Within optB88-vdW//rev-vdW-DF2, the reaction ScCp2Cl* → ScCpCl* + (Cp)* on Al/Sc-terminated Al3Sc(111) precovered with 6.9 CH3 per nm² (slab area 2.03 × 10⁻¹⁴ cm² per cell) (remark: the same calculation in rev-vdW-DF2 missed its lab check on clean surfaces' barriers; the barrier may be far too high, as the path may not begin at the reactant's lowest pose; DFT didn't follow the whole path; it binds differently on the clean surface; the clean surface's value is doubtful) is found to have an energy of the transition state less that on the clean surface, both relative to the gas of 2.02 eV.
the dissociation of adsorbed CH3CH2I into adsorbed CH2CH2I and H on I-precovered Ru(0001) (4.9 I atoms per nm²) (slab area 1.02 × 10⁻¹⁴ cm² per cell) was studied in rev-vdW-DF2 (remark: this method missed its lab check on clean surfaces' barriers; the clean surface's value is doubtful), where its energy of the transition state less that on the clean surface, both relative to the gas equals 1.67 eV.
Within r²SCAN+rVV10//rev-vdW-DF2, the reaction SiH3CH3* → SiH2CH3* + H* on Si-terminated IrSi(011) (axes b < a < c) precovered with 8.9 CH3 per nm² (slab area 1.57 × 10⁻¹⁴ cm² per cell) (remark: the same calculation in rev-vdW-DF2 missed its lab check on clean surfaces' barriers; the layer has a lower arrangement that the search missed; counts from the reactant's rearranged layer; the top may be too high, as its layer is in a higher form than the reactant's; the clean surface's value is doubtful) is found to have an energy of the transition state less that on the clean surface, both relative to the gas of 2.14 eV.
the reaction SiH2I2* → SiH2I* + I* on Ru/Si-terminated CsCl-type RuSi(110) precovered with 12.3 O per nm² (slab area 0.97 × 10⁻¹⁴ cm² per cell) was studied in rev-vdW-DF2 (remark: this method missed its lab check on clean surfaces' barriers; the layer has a lower arrangement that the search missed; the surface itself rearranges; counts from the reactant's rearranged layer; the search may have missed a lower arrangement of the layer; may include a further rebuilding of the surface; it binds differently on the clean surface; the clean surface's value is doubtful), where its energy of the transition state less that on the clean surface, both relative to the gas equals 2.62 eV.
the reaction Rh(hfac)(CO)2* → Rh(CF3C(O)CC(CF3)O)(CO)2* + H* on Rh(211) precovered with 11.2 B per nm² (1.78 nm² cell, hfac: hexafluoroacetylacetonate) was studied in rev-vdW-DF2 (remark: this method missed its lab check on clean surfaces' barriers; the surface itself rearranges; it binds differently on the clean surface), where its energy of the transition state less that on the clean surface, both relative to the gas equals 0.35 eV.
Within RPBE//rev-vdW-DF2, the SiH2I2* → SiHI2* + H* step on Co/Si-terminated CoSi(100) carrying 0.6 preadsorbed 1,4-diisopropyl-1,4-diazabutadiene (iPr-dad) ligands per nm² (1.56 nm² cell, iPr-dad: 1,4-diisopropyl-1,4-diazabutadiene) (remark: the clean surface's value is doubtful; the clean surface's cell may differ in width) is found to have an energy of the transition state less that on the clean surface, both relative to the gas of -0.25 eV.
Within optB88-vdW//rev-vdW-DF2, the reaction AlH3(N(CH3)3)* → AlH2(N(CH3)3)* + H* on Al/Rh-terminated RhAl(110) precovered with 11.9 F per nm² (slab area 1.01 × 10⁻¹⁴ cm² per cell) (remark: the same calculation in rev-vdW-DF2 missed its lab check on clean surfaces' barriers; the layer has a lower arrangement that the search missed; the saddle has no imaginary mode on a rigid slab; the surface itself rearranges; counts from the reactant's rearranged layer; may include a further rebuilding of the surface; the saddle is mainly another motion than the bond's breaking; the clean surface's value is doubtful) is found to have an energy of the transition state less that on the clean surface, both relative to the gas of -0.98 eV.
Within optB88-vdW//rev-vdW-DF2, the step MoO2Cl2* + B* → MoO2Cl* + BCl* on Mo(321) with a preadsorbed B coverage of 16.2 nm⁻² (slab area 1.11 × 10⁻¹⁴ cm² per cell) (remark: the same calculation in rev-vdW-DF2 missed its lab check on clean surfaces' barriers; the barrier may be far too high, as the path may not begin at the reactant's lowest pose; the surface itself rearranges; the layer rearranges into a higher form than its reference, and a lower one may exist; the search may have missed a lower arrangement of the layer; the clean surface's value is doubtful) is found to have an energy of the transition state less that on the clean surface, both relative to the gas of 2.99 eV.
Within r²SCAN+rVV10//rev-vdW-DF2, the reaction Si3H8* → SiH3SiH2* + SiH3* on Si-terminated CoSi2(111) precovered with 2.7 Me-amd per nm² (1.49 nm² cell, Me-amd: N,N'-dimethylacetamidinate) (remark: the same calculation in rev-vdW-DF2 missed its lab check on clean surfaces' barriers; the layer has a lower arrangement that the search missed; the barrier may be too high, as the path starts above the reactants' lowest state; the layer rearranges into a higher form than its reference, and a lower one may exist; the clean surface's cell may differ in width) is found to have an energy of the transition state less that on the clean surface, both relative to the gas of 0.42 eV.
the reaction Cu(P(CH3)3)(acac)* → Cu(acac)* + P(CH3)3* on Al-terminated θ-CuAl2(001) precovered with 16.4 H per nm² (1.83 nm² cell, acac: acetylacetonate) was studied in r²SCAN+rVV10//rev-vdW-DF2 (remark: the same calculation in rev-vdW-DF2 missed its lab check on clean surfaces' barriers; the saddle has no imaginary mode on a rigid slab; the surface itself rearranges; the layer rearranges into a higher form than its reference, and a lower one may exist; may include a further rebuilding of the surface; the clean surface's value is doubtful), where its energy of the transition state less that on the clean surface, both relative to the gas equals 1.36 eV.
the dissociation of adsorbed AlCl3 into adsorbed AlCl2 and Cl on the I-covered, Al-terminated Al3Ta(110) surface (5.7 I nm⁻²) (slab area 1.4 × 10⁻¹⁴ cm² per cell) was studied in RPBE//rev-vdW-DF2 (remark: it binds differently on the clean surface), where its energy of the transition state less that on the clean surface, both relative to the gas equals 1.77 eV.
WCl6(a) → WCl5(a) + Cl(a) on Si-terminated t-WSi2(112) predosed to a coverage of 4.8 I atoms/nm² (slab area 1.24 × 10⁻¹⁴ cm² per cell) was studied in rev-vdW-DF2 (remark: this method missed its lab check on clean surfaces' barriers; the saddle has no imaginary mode on a rigid slab; the layer rearranges into a higher form than its reference, and a lower one may exist; it binds differently on the clean surface), where its energy of the transition state less that on the clean surface, both relative to the gas equals 2.05 eV.
Within r²SCAN+rVV10//rev-vdW-DF2, adsorbed SiH4 reacting with adsorbed Cl to give adsorbed SiH3 plus adsorbed HCl on the Si-terminated (111) surface of NiSi2 precovered with 9.5 Cl per nm² (slab area 1.15 × 10⁻¹⁴ cm² per cell) (remark: the same calculation in rev-vdW-DF2 missed its lab check on clean surfaces' barriers; the barrier may be too high, as the path starts above the reactants' lowest state; the surface itself rearranges; the layer rearranges into a higher form than its reference, and a lower one may exist; the clean surface's value is doubtful; it binds differently on the clean surface) is found to have an energy of the transition state less that on the clean surface, both relative to the gas of 2.97 eV.
Within rev-vdW-DF2, the reaction Ir(EtCp)(cod)* → Ir(cod)* + (EtCp)* on Ir(211) precovered with 7.7 NH per nm² (1.82 nm² cell, cod: 1,5-cyclooctadiene) (remark: this method missed its lab check on clean surfaces' barriers; the saddle has no imaginary mode on a rigid slab; the clean surface was searched harder than the layer; DFT didn't follow the whole path; it binds differently on the clean surface) is found to have an energy of the transition state less that on the clean surface, both relative to the gas of 3.91 eV.
Within RPBE//rev-vdW-DF2, the reaction Si2H6* → SiH3SiH2* + H* on Si-terminated tetragonal MoSi2(112) precovered with 2.4 (CH3)3CN per nm² (slab area 1.65 × 10⁻¹⁴ cm² per cell) (remark: the clean surface's cell may differ in width; it binds differently on the clean surface) is found to have an energy of the transition state less that on the clean surface, both relative to the gas of 0.85 eV.
Within rev-vdW-DF2, the reaction Ni(Me-amd)2* → Ni(Me-amd)* + Me-amd* on Al/Ni-terminated NiAl(110) precovered with 2.4 Me-amd per nm² (1.64 nm² cell, Me-amd: N,N'-dimethylacetamidinate) (remark: this method missed its lab check on clean surfaces' barriers; the barrier may be far too high, as the path may not begin at the reactant's lowest pose; the saddle has no imaginary mode on a rigid slab; it binds differently on the clean surface) is found to have an energy of the transition state less that on the clean surface, both relative to the gas of 1.84 eV.
Within rev-vdW-DF2, the reaction TiCpCl3* → TiCl3* + (Cp)* on Al-terminated Al3Ti(110) precovered with 5.0 C2H5 per nm² (slab area 1.4 × 10⁻¹⁴ cm² per cell) (remark: this method missed its lab check on clean surfaces' barriers; the program warned about an electronic state; the layer rearranges into a higher form than its reference, and a lower one may exist; a lower path, on which other bonds change too, may exist; it binds differently on the clean surface; the clean surface's value is doubtful) is found to have an energy of the transition state less that on the clean surface, both relative to the gas of 3.62 eV.
the reaction SiH3Cl* → SiH2Cl* + H* on Si-terminated MnP-type RhSi(011) (axes b < a < c) precovered with 10.1 F per nm² (1.58 nm² cell) was studied in r²SCAN+rVV10//rev-vdW-DF2 (remark: the same calculation in rev-vdW-DF2 missed its lab check on clean surfaces' barriers; the layer has a lower arrangement that the search missed; the saddle has no imaginary mode on a rigid slab; the surface itself rearranges; counts from the reactant's rearranged layer; may include a further rebuilding of the surface; the saddle is mainly another motion than the bond's breaking; it binds differently on the clean surface), where its energy of the transition state less that on the clean surface, both relative to the gas equals -0.06 eV.
Within rev-vdW-DF2, the elementary step SiH3N(CH3)2* → N(CH3)2* + SiH3* over the Si termination of TaSi2(10-12) in the presence of preadsorbed tantalum (17.7 atoms/nm²) (slab area 1.53 × 10⁻¹⁴ cm² per cell) (remark: this method missed its lab check on clean surfaces' barriers; the layer has a lower arrangement that the search missed; the clean surface's value is doubtful; further bonds break past the saddle) is found to have an energy of the transition state less that on the clean surface, both relative to the gas of -2.03 eV.
Within optB88-vdW//rev-vdW-DF2, the reaction Al(CH3)3* → Al(CH3)2* + CH3* on Al-terminated γ-TiAl(110) precovered with 6.6 I per nm² (slab area 1.37 × 10⁻¹⁴ cm² per cell) (remark: the same calculation in rev-vdW-DF2 missed its lab check on clean surfaces' barriers; the saddle has no imaginary mode on a rigid slab; the surface itself rearranges; the layer rearranges into a higher form than its reference, and a lower one may exist; may include a further rebuilding of the surface; getting through the layer probably has a higher barrier; it binds differently on the clean surface) is found to have an energy of the transition state less that on the clean surface, both relative to the gas of 2.38 eV.
Within r²SCAN+rVV10//rev-vdW-DF2, the reaction Ti(C6H6)2* → Ti(cyclo[CCHCHCHCHCH])(C6H6)* + H* on Si-terminated C54-TiSi2(111) precovered with 3.9 N(CH3)2 per nm² (slab area 1.82 × 10⁻¹⁴ cm² per cell) (remark: the same calculation in rev-vdW-DF2 missed its lab check on clean surfaces' barriers; the surface itself rearranges; the layer rearranges into a higher form than its reference, and a lower one may exist; the search may have missed a lower arrangement of the layer; it binds differently on the clean surface) is found to have an energy of the transition state less that on the clean surface, both relative to the gas of 1.82 eV.
the elementary step RuCl2(CO)3* → RuCl2(CO)2* + CO* over the Al termination of RuAl(100) in the presence of preadsorbed hydrogen (13.0 atoms/nm²) (slab area 1.07 × 10⁻¹⁴ cm² per cell) was studied in r²SCAN+rVV10//rev-vdW-DF2 (remark: the same calculation in rev-vdW-DF2 missed its lab check on clean surfaces' barriers; the barrier may be too high, as the path starts above the reactants' lowest state; the layer rearranges into a higher form than its reference, and a lower one may exist; the clean surface's value is doubtful), where its energy of the transition state less that on the clean surface, both relative to the gas equals -0.55 eV.